{"formula": "α-quartz SiO2", "sg": "P3221", "case": "Os on Si's site, net spin 2 μB at charge 0 and 3 μB at charge -1, in a metastable form at charge 0", "xc": "HISS", "generalized coordinate change ΔQ, charge states 0/-1 [amu^½ Å]": 3.08, "largest shift in atomic position between the relaxed 0 and -1 charge states [Å]": 0.28}
{"formula": "monoclinic hafnium oxide", "sg": "P2₁/c", "case": "zirconium dopant on a hafnium site (Zr_Hf), spin-polarized, total moment 0 μB at charge state 0 and 1 μB at charge state -1", "xc": "DD-r2SCAN", "generalized coordinate change ΔQ, charge states 0/-1 [amu^½ Å]": 1.79, "largest shift in atomic position between the relaxed 0 and -1 charge states [Å]": 0.18}
{"formula": "4H-silicon carbide", "case": "interstitial rhodium atom (Rhᵢ), spin-polarized, total moment 0 μB at charge state +3 and 1 μB at charge state +2", "xc": "HISS", "generalized coordinate change ΔQ, charge states +3/+2 [amu^½ Å]": 0.96, "largest shift in atomic position between the relaxed +3 and +2 charge states [Å]": 0.10}
{"formula": "wurtzite gallium nitride", "sg": "P6₃mc", "case": "copper dopant on a gallium site (Cu_Ga), spin-polarized, total moment 3 μB at charge state +1 and 2 μB at charge state 0", "xc": "HISS", "generalized coordinate change ΔQ, charge states +1/0 [amu^½ Å]": 2.47, "largest shift in atomic position between the relaxed +1 and 0 charge states [Å]": 0.25}
{"formula": "beta-silicon nitride", "case": "interstitial silicon (Siᵢ), net spin moment: 1 μB for charge -3, 0 μB for charge -4, metastable defect configuration for charge -3", "xc": "r2SCAN", "remark": "an unsure charge correction", "generalized coordinate change ΔQ, charge states -3/-4 [amu^½ Å]": 1.83, "largest shift in atomic position between the relaxed -3 and -4 charge states [Å]": 0.19}
{"formula": "IGZO", "sg": "P2/m", "case": "nitrogen dopant on an oxygen site (N_O), cation-ordered model, O sublattice site surrounded by 2 Ga + 2 Zn at 2.03 Å on average, spin moment 2 μB at charge +1 and 1 μB at charge 0, higher-energy local minimum at charge +1", "xc": "HISS", "remark": "one charge is never the lowest (negative U)", "generalized coordinate change ΔQ, charge states +1/0 [amu^½ Å]": 3.14, "largest shift in atomic position between the relaxed +1 and 0 charge states [Å]": 0.21}
{"formula": "diamond cubic silicon", "sg": "Fd3̄m", "case": "vacancy–vacancy defect pair (V_Si–V_Si), spin-polarized, total moment 1 μB at charge state -1 and 0 μB at charge state -2", "xc": "HSE06", "remark": "the spin is unsure; may be a broken-symmetry spin state", "generalized coordinate change ΔQ, charge states -1/-2 [amu^½ Å]": 3.29, "largest shift in atomic position between the relaxed -1 and -2 charge states [Å]": 0.25}
{"formula": "interstitial H near the a-HfO₂/a-InGa₃Zn₂O₈ interface", "case": "distance to interface 2 = 0.6 Å, in a-InGa₃Zn₂O₈, CN(O) = 1 at q = +1, CN(Ga) = 1 and CN(Hf) = 1 at q = -1", "xc": "HSE06", "remark": "one site in one model; one charge is only metastable; this method missed its lab check; includes rebonding", "offset ΔQ of the potential energy minima in the configuration coordinate diagram, +1/0 [amu^½ Å]": 13.8}
{"formula": "monoclinic gallium oxide", "case": "copper dopant on a gallium site (Cu_Ga), Ga site with 6 O ligands, mean bond length 2.00 Å, net spin moment 3 μB when the charge is +1 and 2 μB when it is 0", "xc": "HSE06", "generalized coordinate change ΔQ, charge states +1/0 [amu^½ Å]": 2.26, "largest shift in atomic position between the relaxed +1 and 0 charge states [Å]": 0.25}
{"formula": "c-indium oxide", "case": "sulfur dopant on an oxygen site (S_O), spin-polarized, total moment 1 μB at charge state +1 and 0 μB at charge state 0", "xc": "DD-r2SCAN", "remark": "one charge is never the lowest (negative U)", "generalized coordinate change ΔQ, charge states +1/0 [amu^½ Å]": 3.49, "largest shift in atomic position between the relaxed +1 and 0 charge states [Å]": 0.34}
{"formula": "2H-aluminum nitride", "case": "nitrogen-on-aluminum antisite defect (N_Al), net spin moment: 2 μB for charge -2, 1 μB for charge -3, metastable defect configuration for charge -3", "xc": "r2SCAN", "generalized coordinate change ΔQ, charge states -2/-3 [amu^½ Å]": 2.53, "largest shift in atomic position between the relaxed -2 and -3 charge states [Å]": 0.53}
{"formula": "α-germanium", "case": "substitutional iron (Fe_Ge), net spin moment: 2 μB for charge 0, 3 μB for charge -1, metastable defect configuration for charge -1", "xc": "HSE06", "remark": "the spin is unsure; may be a broken-symmetry spin state; depends on the cell's size", "generalized coordinate change ΔQ, charge states 0/-1 [amu^½ Å]": 2.04, "largest shift in atomic position between the relaxed 0 and -1 charge states [Å]": 0.07}
{"formula": "zinc-blende SiGe", "case": "germanium vacancy (V_Ge), ordered alloy, total magnetic moment 2 μB for q = -2 and 1 μB for q = -3", "xc": "HISS", "remark": "the same atoms are lower as another defect; the spin is unsure; it has rearranged away from the named sites", "generalized coordinate change ΔQ, charge states -2/-3 [amu^½ Å]": 12.21, "largest shift in atomic position between the relaxed -2 and -3 charge states [Å]": 1.99}
{"formula": "α-alumina", "sg": "R3̄c", "case": "iridium dopant on an aluminum site (Ir_Al), spin-polarized, total moment 3 μB at charge state +3 and 2 μB at charge state +2", "xc": "HISS", "generalized coordinate change ΔQ, charge states +3/+2 [amu^½ Å]": 1.07, "largest shift in atomic position between the relaxed +3 and +2 charge states [Å]": 0.10}